r²SCAN run on Al4Cu3 (space group C2/m), neutral Al vacancy (next to 7 Al and 5 Cu), 35-atom cell finished: N(E) within ~0.4 eV of E_F = 0.328 states/eV per atom